At the r²SCAN level, SrAlSiH (P3m1) shows a formation energy from the elements of -0.53 eV atom⁻¹.
According to LDA, TaW (I41/amd) (remark: doubtful: it includes the strain energy of another functional's geometry) has a formation energy from the elements of -0.05 eV atom⁻¹.
According to MACE-MPA-0 (machine-learned potential), Ba3Ti2NbO9 (Cmmm) has a formation energy from the elements of -3.13 eV atom⁻¹.
According to GGA-PBE, MnFeNi6 (P4/mmm) has a formation energy from the elements of -0.11 eV atom⁻¹.
According to GGA-PBE, ordered InP0.25Sb0.75 (Pmm2) has a formation energy from the elements of -0.12 eV atom⁻¹.
According to r2SCAN+rVV10, LiSb2NbO6 (P4mm) (remark: doubtful: it includes the strain energy of another functional's geometry) has a formation energy from the elements of -1.79 eV atom⁻¹.
According to PW91, Mn2ZnCuIn8 (P422) (remark: doubtful: it includes the strain energy of another functional's geometry) has a formation energy from the elements of 0.07 eV atom⁻¹.
At the PET-MAD-S 1.6 (machine-learned potential) level, LiLu4AlSe8 (F-43m) shows a formation energy from the elements of -1.83 eV atom⁻¹.
At the optB88-vdW level, W2MoV3Si3 (I4mm) (remark: doubtful: it includes the strain energy of another functional's geometry) shows a formation energy from the elements of -0.10 eV atom⁻¹.
According to GGA-PBEsol, HfZr2O6 (I4/mmm) (remark: doubtful: it includes the strain energy of another functional's geometry) has a formation energy from the elements of -3.50 eV atom⁻¹.
At the PBE+U level, La4TiV2O12 (P1) shows a formation energy from the elements of -3.45 eV atom⁻¹.
According to GGA-PBEsol, TaVC2 (P-6) has a formation energy from the elements of -0.01 eV atom⁻¹.
At the LDA level, ordered Cd0.75Zn0.25Se0.25Te0.75 (R3m) (remark: doubtful: it includes the strain energy of another functional's geometry) shows a formation energy from the elements of -0.36 eV atom⁻¹.
At the r2SCAN+D3(BJ) level, AlB5P6 (Amm2) (remark: doubtful: it includes the strain energy of another functional's geometry) shows a formation energy from the elements of 0.07 eV atom⁻¹.
According to r²SCAN, ThPd2H2 (P6/mmm) has a formation energy from the elements of -0.56 eV atom⁻¹.
At the r²SCAN level, Li4NiHg2Sn (R3m) shows a formation energy from the elements of -0.34 eV atom⁻¹.
According to MACE-MPA-0 (machine-learned potential), Si5C4Ge (R3m) (remark: doubtful: it includes the strain energy of another functional's geometry) has a formation energy from the elements of -0.05 eV atom⁻¹.
At the GGA-PBE level, MgZn2S3 (P3m1) shows a formation energy from the elements of -1.02 eV atom⁻¹.
At the PBE+U level, Ca3MnNiO6 (R-3c) shows a formation energy from the elements of -2.60 eV atom⁻¹.
At the GGA-PBE level, PbCaHf2O6 (I-42m) shows a formation energy from the elements of -2.94 eV atom⁻¹.
According to LDA, ordered Sn0.0625Ge0.5625Si0.375 (P3m1) (remark: doubtful: it includes the strain energy of another functional's geometry) has a formation energy from the elements of 0.06 eV atom⁻¹.
According to GGA-PBE, V2RhB2 (Pnnm) has a formation energy from the elements of -0.66 eV atom⁻¹.
At the WC level, MgCuO2 (P-6m2) (remark: doubtful: it includes the strain energy of another functional's geometry) shows a formation energy from the elements of -1.59 eV atom⁻¹.
At the vdW-DF-C09 level, Ge2SbScSe5 (P3m1) shows a formation energy from the elements of -0.71 eV atom⁻¹.
According to SevenNet-l3i5 (machine-learned potential), In4P2AsSb (Pmm2) has a formation energy from the elements of -0.18 eV atom⁻¹.
According to PBE+U, TbCo4Ni3O12 (Im-3) has a formation energy from the elements of -1.48 eV atom⁻¹.
According to GGA-PBE, ScGaAl4N6 (Cm) (remark: doubtful: it includes the strain energy of another functional's geometry) has a formation energy from the elements of -1.40 eV atom⁻¹.
At the PET-OMat-S (machine-learned potential) level, ScGa2N3 (P3m1) shows a formation energy from the elements of -0.84 eV atom⁻¹.
At the GGA-PBE level, Pr2Co15Al2 (R-3m) shows a formation energy from the elements of -0.11 eV atom⁻¹.
According to SevenNet-l3i5 (machine-learned potential), Sn2ZnO3 (C2/m) has a formation energy from the elements of -1.22 eV atom⁻¹.
According to vdW-DF-cx, LaYAl2Se6 (R32) has a formation energy from the elements of -1.37 eV atom⁻¹.
According to r²SCAN, Li7NbO6 (R3) (remark: doubtful: it includes the strain energy of another functional's geometry) has a formation energy from the elements of -2.29 eV atom⁻¹.